compound; system; method; remark; C_Q(¹¹⁵In) [MHz]
indium gallium oxide (amorphous, 2 In per 1 Ga); "In atom (bonded to 6 O; 2.91 Å from the defect) at interstitial H (charge +1; as a hydroxyl; nearest metals Ga at 2.4 Å, In at 2.6 Å, Ga at 2.9 Å, In at 2.9 Å and In at 3.1 Å)"; LAK on r2SCAN geometries; "such values missed their lab check, which had only other elements; a learned potential made the glass"; 243